monoclinic GdAg<sub>2</sub>Zn [C2/c, monoclinic]; GGA-PBEsol; average distance from the Gd site to its 12 nearest neighbors 3.100 Å